Calculated properties

rhombohedral YSc₂AlN₄ (R3m, No. 160) by PET-OMAD-S (machine-learned potential) -> formation energy from the elements -1.75 eV/atom
tetragonal ScTi₂PdN (I4/mcm, No. 140) by rSCAN -> V/N 14.5 Å3/atom